## MoP (P-6m2), (11-20) surface, 6.4 Å film
DFT (PBEsol) results
average nearest-neighbor distance: 2.391 angstrom
film thickness measured between the outermost atomic centers: 5.045 angstrom
shortest interatomic contact: 2.358 angstrom